DFT results

L10 PtZn by PET-OMAD-S (machine-learned potential) => C44 80.13 GPa
Hf₄AuAgAl₆ (C2/m), under biaxial strain of +1% in the (001) plane by MACE-MPA-0 (machine-learned potential) => V/N 17.8 Å3/atom
Ni₃Sn₂Sb₂ (C2/m) by optB88-vdW => mean density of states in a window of roughly ±0.2 eV centred on EF 0.479 states/eV per atom
In₂GaAlSe₆, 2D sheet, +3% in-plane biaxial strain by revPBE+D3(BJ) => calculated min. direct gap 1.175 eV
GeSiO₄ (P2₁/c), +2.4% (010) biaxial strain, out-of-plane dimension fixed by PBE => hole conductivity effective mass (directional harmonic mean) 1.424 m₀, strain energy 18.40 meV per atom, mean in-plane normal stress in the tension-positive convention 13.36 GPa
RbLiNb₂O₆ (R3) by r²SCAN (remark: doubtful) => conduction-band effective mass 2.22 m₀
monoclinic zirconia (P2₁/c), under biaxial strain of -3% in the (001) plane by PBEsol => conduction-band effective mass 1.93 m₀
RuIr5 (C2/m), -2.4% uniaxial strain along [001] by optB88-vdW => mean density of states in a window of roughly ±0.2 eV centred on EF 0.851 states/eV per atom
ScZnInO₄ (R3m) by PBEsol => hole conductivity effective mass (directional harmonic mean) 1.902 m₀, VRH shear modulus G 53.63 GPa, Young's modulus (Voigt–Reuss–Hill average) 144.3 GPa, C11 249.2 GPa, C12 155.3 GPa
HfTiSi₂ (Cmmm) by r²SCAN => mean density of states in a window of roughly ±0.2 eV centred on EF 0.499 states/eV per atom, ⟨vF⟩ 4.235 10⁵ m/s
Tl₂SiBrI₅ (I4mm) by B3LYP => calculated VBM–CBM gap 0.98 eV
In6Se5S, sheet, +1.2% biaxial strain in its plane by PBEsol => electron affinity 4.55 eV
MnZnO₂ (Pmc2₁), under biaxial strain of -3% in the (001) plane by WC => total magnetic moment per atom 1.24 μ_B/atom
FeNiBi₂ (Cmmm), uniaxial [100] strain of +2.4% by PBEsol => maximum first-shell bond length around nickel 2.786 Å, average transverse strain -0.837 %
AgCuO (Cmme), at 2.5 GPa by r2SCAN+D4 => calculated VBM–CBM gap 0.59 eV
Na₃BiSbCl₉ (P3m1) by PET-MAD-S 1.6 (machine-learned potential) => V/N 34.0 Å3/atom
In2Al3P3As2 (R3m), +2.4% biaxial strain in the (0001) plane by PBEsol => hole conductivity effective mass (directional harmonic mean) 0.292 m₀, strain energy 12.33 meV per atom, mean in-plane normal stress in the tension-positive convention 3.434 GPa
La₂CdSnO₆ (P2₁/c) by PBE0@PBE => calculated min. direct gap 3.464 eV
CuCrNI (R3m), at 2 GPa by rev-vdW-DF2 (remark: not the ground state) => mean density of states in a window of roughly ±0.2 eV centred on EF 0.564 states/eV per atom, ⟨vF⟩ 2.375 10⁵ m/s, DOS spin polarization near EF 65.66 %, maximum atom-resolved spin moment 2.959 μ_B
Li₃Cd (Fm-3m) by SCAN (remark: doubtful: the k-mesh, or the interpolation on it, may be too coarse) => mean density of states in a window of roughly ±0.2 eV centred on EF 0.419 states/eV per atom, ⟨vF⟩ 8.306 10⁵ m/s
RuNbO4 (Cmmm) by PW91 (remark: without LO-TO splitting) => ω_max(Γ) 661 cm-1
PZT 50/50 (Pb₂ZrTiO₆) (P4mm) by rSCAN (remark: doubtful: it includes the strain energy of another functional's geometry) => E_form -2.70 eV per atom
Ba₂ZrTiO₆ (P4/mmm), under biaxial strain of -1.6% in the (100) plane by PBE+U => calculated min. direct gap 2.745 eV
BiInSb₂Te₆ (R3m), at 2 GPa by PBE+D3(BJ) => V/N 30.3 Å3/atom